Simulation summary

- single Ag atom adsorbed on Ir(100): RPBE (remark: the same calculation in r2SCAN+rVV10 missed its lab check on metal adatoms) adatom adsorption energy, E$_{ads}$ = E(slab+atom) − E(slab) − E(atom) -2.516 eV
- single manganese adatom on copper (100) subjected to 1.5% in-plane biaxial compression: DFT (PBEsol) (remark: the same calculation in r2SCAN+rVV10 missed its lab check on metal adatoms) adatom adsorption energy, E$_{ads}$ = E(slab+atom) − E(slab) − E(atom) -3.049 eV